Simulation summary

Compound & Symmetry & Functional & Reflectance (450 nm) [%] & Reflectance (550 nm) [%] & Reflectance (633 nm) [%] & Reflectance (650 nm) [%] \\
\hline
CaNi$_{2}$Ga$_{2}$ & I4/mmm & r2SCAN & 50 & 53 & 60 & 61 \\
MgPd$_{2}$Sb & Fm$\bar{3}$m & r2SCAN & 48 & 48 & 39 & 37 \\
Pd$_{4}$CuZn$_{5}$ & P4/mmm & r2SCAN & 49 & 61 & 70 & 72 \\
ScTaAl$_{2}$ & Pmmm & r2SCAN & 50 & 50 & 52 & 53 \\
Ti$_{2}$Nb$_{4}$Ge$_{5}$ & Ibam & r2SCAN & 49 & 49 & 49 & 49 \\
Rh$_{2}$PtSb & P4/mmm & r2SCAN & 64 & 67 & 66 & 66 \\
CaAgAuSi$_{2}$ & I$\bar{4}$m2 & r2SCAN & 43 & 38 & 39 & 42 \\
Ta$_{3}$Au$_{4}$ & I4/mmm & r2SCAN & 47 & 48 & 51 & 51 \\
Ni$_{6}$Zn$_{5}$Ga & P2/m & r2SCAN & 42 & 56 & 63 & 63 \\
BaTi$_{3}$Bi$_{4}$ & Fmmm & r2SCAN+rVV10 & 42 & 46 & 54 & 55 \\
Hf$_{3}$Ga$_{4}$ & Cmcm & r2SCAN & 44 & 50 & 50 & 50 \\
Hf$_{2}$RhCu & P4/mmm & r2SCAN & 37 & 50 & 57 & 58 \\